Simulation summary

crystal, symmetry, system, functional, remark, result, measured
HfNbIr2O8, C2/m, -, GGA-PBE, -, DOS near EF (about ±0.4 eV) 0.307 states/eV per atom, -
Ru4RhCoAl6, P4mm, "+2.25% equibiaxial strain in (001), other strain components zero", GGA-PBE, doubtful, DOS near EF (about ±0.4 eV) 0.577 states/eV per atom, -
ZrMn6Al3As3, P-6m2, under biaxial strain of +3% in the (0001) plane, GGA-PBE, -, DOS near EF (about ±0.4 eV) 0.532 states/eV per atom; spin polarisation near the Fermi level -3.67 %; largest atomic spin magnetic moment 2.106 μ_B, -
Zr4Al2CN, P312, -, BLYP, -, DOS near EF (about ±0.4 eV) 0.367 states/eV per atom, -
Pt2Ge, Pnma, -, GGA-PBE, -, DOS near EF (about ±0.4 eV) 0.237 states/eV per atom, -
PdSe, P4_2/m, "uniaxial strain ∥ [110]: -3.6%, transverse dimensions constant", GGA-PBEsol, -, DOS near EF (about ±0.4 eV) 0.210 states/eV per atom; energy relative to the unstrained structure 12.23 meV atom⁻¹; uniaxial tensile stress (negative in compression) -5.609 GPa, -
TaHfN2, P3m1, on the lattice of TaNbN2, GGA-PBEsol, -, DOS near EF (about ±0.4 eV) 0.568 states/eV per atom, -
TaNbMo4P6, Cm, under biaxial strain of -3% in the (100) plane, GGA-PBEsol, "doubtful: the average over energy may be far from the value at the Fermi level itself, and can even change the other way", DOS near EF (about ±0.4 eV) 0.421 states/eV per atom, -
WMo3Se3Te5, Pm, -, DFT-LDA, -, DOS near EF (about ±0.4 eV) 0.323 states/eV per atom, -
InAuO, P4_222, -, GGA-PBE, -, DOS near EF (about ±0.4 eV) 0.232 states/eV per atom, -
TaMo3S8, P-6m2, under biaxial strain of +3% in the (0001) plane, PBE+D3(BJ), -, DOS near EF (about ±0.4 eV) 0.182 states/eV per atom; energy relative to the unstrained structure 24.16 meV atom⁻¹; mean in-plane stress σ∥ (positive = tensile) 7.356 GPa, -
Hf8CN3, C222, at 4 GPa, GGA-PBE, -, DOS near EF (about ±0.4 eV) 0.392 states/eV per atom, -
Fe3Co2Cu7, P-4m2, -, RPBE, -, DOS near EF (about ±0.4 eV) 0.880 states/eV per atom; spin polarisation near the Fermi level -63.54 %; largest atomic spin magnetic moment 2.668 μ_B, -
Fe, I4/mmm, +2.4% biaxial strain in the (001) plane, r²SCAN, -, DOS near EF (about ±0.4 eV) 1.167 states/eV per atom; largest atomic spin magnetic moment 2.537 μ_B; energy relative to the unstrained structure 11.99 meV atom⁻¹; mean in-plane stress σ∥ (positive = tensile) 6.165 GPa, "unstrained Fe (γ (fcc), Fm-3m): ordered moment = 0.7 μB (for Fe, approximate, metastable γ-Fe at low temperature)"
RuTa2NbO8, Cmmm, in the RuIr2NbO8 lattice, GGA-PBEsol, -, DOS near EF (about ±0.4 eV) 0.319 states/eV per atom, -
LiFe6SnGe3, R3m, -, MS2, -, DOS near EF (about ±0.4 eV) 0.500 states/eV per atom; spin polarisation near the Fermi level -48.42 %; largest atomic spin magnetic moment 1.667 μ_B, -
ZnTiH6, Imma, -, GGA-PBEsol, -, DOS near EF (about ±0.4 eV) 0.309 states/eV per atom; spin polarisation near the Fermi level 6.22 %; largest atomic spin magnetic moment 0.303 μ_B, -
InB2As3, P-6m2, at 1 GPa, PBE+D3(BJ), -, DOS near EF (about ±0.4 eV) 0.295 states/eV per atom, -
ScMn4Al8, I4/mmm, under uniaxial strain of +0.5% in the [100] direction, GGA-PBE, -, DOS near EF (about ±0.4 eV) 0.670 states/eV per atom, -
Ruddlesden-Popper Sr3Mo2O7, I4/mmm, -, AM05+U, -, DOS near EF (about ±0.4 eV) 0.366 states/eV per atom, -
ZrTa3Nb4N8, P3m1, at 3 GPa, r²SCAN, -, DOS near EF (about ±0.4 eV) 0.216 states/eV per atom, -
Cu6SeS5, Cm, -, r²SCAN, -, DOS near EF (about ±0.4 eV) 0.336 states/eV per atom, -
pyrite-type SiP2, Pa-3, -, rSCAN, -, DOS near EF (about ±0.4 eV) 0.101 states/eV per atom, -
Ti3O, P312, -1% biaxial strain in the (0001) plane, GFN1-xTB (tight binding), -, DOS near EF (about ±0.4 eV) 2.566 states/eV per atom, -